Computed values

r2SCAN+SOC run on Ca₄S₅Sn (I4/mmm, no. 139) finished: r2SCAN+SOC band gap = 0.52 eV
r2SCAN+SOC run on rubidium germanium tribromide (Pna2₁, no. 33) finished: r2SCAN+SOC band gap = 2.08 eV; vs expt.: RbGeBr3 (perovskite): band gap 2.74 eV
r2SCAN+SOC run on zirconium nitride fluoride (P2₁/c, no. 14) finished: r2SCAN+SOC band gap = 2.57 eV
r2SCAN+SOC run on C₁₀H₄F₂O₂S (Pnma, no. 62) finished: r2SCAN+SOC band gap = 3.51 eV
r2SCAN+SOC run on Br₄CdCsRb (P2₁/m, no. 11) finished: r2SCAN+SOC band gap = 3.72 eV
r2SCAN+SOC run on Al₄Ba₆O₁₅Sc₂ (P2/c, no. 13) finished: r2SCAN+SOC band gap = 4.38 eV
r2SCAN+SOC run on C₅H₄ClNO₂ (P2₁/c, no. 14) finished: r2SCAN+SOC band gap = 2.90 eV
r2SCAN+SOC run on AlTiNbO6 (P42nm) finished: r2SCAN+SOC band gap = 2.36 eV
r2SCAN+SOC run on K₂NbO₆Pa (P4mm, no. 99) finished: r2SCAN+SOC band gap = 3.23 eV
r2SCAN+SOC run on AgBr₆Li₂Sc (R3, no. 146) finished: r2SCAN+SOC band gap = 2.75 eV
r2SCAN+SOC run on Rb2LiBrF6 (Pmmn) finished: r2SCAN+SOC band gap = 3.52 eV
r2SCAN+SOC run on C13H9AgN4O3 (Cc) finished: r2SCAN+SOC band gap = 1.55 eV
r2SCAN+SOC run on MgO₆Si₂Sr (C2/c, no. 15) finished: r2SCAN+SOC band gap = 5.08 eV
r2SCAN+SOC run on Mg₂Ni₃O₈ (C2/m, no. 12) finished: r2SCAN+SOC band gap = 1.16 eV
r2SCAN+SOC run on K₂SSe₂V (P1̄, no. 2) finished: r2SCAN+SOC band gap = 0.89 eV
r2SCAN+SOC run on FLi₄O₄V (Cc, no. 9) finished: r2SCAN+SOC band gap = 4.45 eV
r2SCAN+SOC run on C15H13F2NO4 (P-1) finished: r2SCAN+SOC band gap = 2.64 eV
r2SCAN+SOC run on ordered Ge₀.₅Si₀.₅ (C2/m, no. 12) finished: r2SCAN+SOC band gap = 1.01 eV; vs expt.: Ge0.5Si0.5 (alloy, amorphous): optical gap 1.43 eV (film, hydrogenated a-Si,Ge:H, about 50 at.% Ge, magnetron sputtered, Tauc plot)
r2SCAN+SOC run on Sr2InO3F (P4/nmm) finished: r2SCAN+SOC band gap = 2.73 eV
r2SCAN+SOC run on AgBe₂F₆Tl (C2/c, no. 15) finished: r2SCAN+SOC band gap = 3.93 eV
r2SCAN+SOC run on Na2P2S6 (P21/m) finished: r2SCAN+SOC band gap = 2.38 eV
r2SCAN+SOC run on Cs6H2BrF3 (C2/m) finished: r2SCAN+SOC band gap = 3.71 eV
r2SCAN+SOC run on SrAgSeF (P4/nmm) finished: r2SCAN+SOC band gap = 1.47 eV
r2SCAN+SOC run on Rb2NiPt2S4 (Fmmm) finished: r2SCAN+SOC band gap = 0.94 eV
r2SCAN+SOC run on C₁₀H₂₂O₂ (P2₁/c, no. 14) finished: r2SCAN+SOC band gap = 6.33 eV
r2SCAN+SOC run on indium trifluoride (Cmcm, no. 63) finished: r2SCAN+SOC band gap = 5.23 eV; vs expt.: InF3 (R-3c): band gap 8.2 eV
r2SCAN+SOC run on C3H9NOSi (P21/c) finished: r2SCAN+SOC band gap = 4.73 eV
r2SCAN+SOC run on Cs2HfMo3O12 (C2/c) finished: r2SCAN+SOC band gap = 4.21 eV
r2SCAN+SOC run on NaInS2 (R-3m) finished: r2SCAN+SOC band gap = 2.31 eV; vs expt.: band gap 2.3 eV
r2SCAN+SOC run on C₁₆H₁₂O₂S₂ (P2₁/c, no. 14) finished: r2SCAN+SOC band gap = 2.77 eV
r2SCAN+SOC run on C₁₃H₁₁N₃O₂ (P1̄, no. 2) finished: r2SCAN+SOC band gap = 2.16 eV
r2SCAN+SOC run on BrSeY (Pmmn, no. 59) finished: r2SCAN+SOC band gap = 2.62 eV